Computed values

| formula | case | theory | remark | isotropic ⁸⁹Y hyperfine coupling a [MHz] | axial ⁸⁹Y hyperfine coupling b (A∥ = a + 2b) [MHz] |
|---|---|---|---|---|---|
| bixbyite yttrium oxide | N atom occupying an O lattice site (NO), charge +2, spin 1/2, about C1 symmetry, nucleus: Y with 6 O at 2.16 to 2.56 Å, 3.43 Å from the atom with the most spin, mean of 2 alike | DD-PBE0 on HSE06 geometries | the isotropic part lacks core polarization | -4.38 | -0.75 |